DFT results

formula & theory & remark & energy relative to the P4/mnc structure [meV/atom] \\
\hline
monoclinic K2SnBr6 & r2SCAN & doubtful: it includes the strain energy of another functional's geometry & -5.91 \\